Computed values

With r2SCAN+rVV10, we obtain for Bi1 Cs1 Hg2 S4 (I222) an electron band mass of 0.51 m_e. With r2SCAN+rVV10, we obtain for As1 Cl6 Hg1 Rb1 (P312) a ΔE(VB1–VB2) of 0.34 eV. With r²SCAN, we obtain for Ru1 Ti2 W1 (P4/mmm) a D(EF) with spin-orbit interaction of 0.71 per eV per atom and a spin-orbit-corrected cohesive energy E_coh of 6.12 eV per atom. Calculations on Ni12Pt3Al (P4/mmm) with r²SCAN yield a worst-axis ρ0λ of 14.2 ×10⁻¹⁶ Ω m² and a spin polarization of the current of 50 %.